Computed values

[HSE06 on r2SCAN geometries] amorphous InGaZnO4 of low density (4.75 g/cm³), O atom (bonded to 2 In and 2 Zn at 2.00 to 2.23 Å), defect-free, quenched sample 6 (remark: such values missed their lab check; a learned potential made the glass): ¹⁷O QCC (C_Q) = -2.58 MHz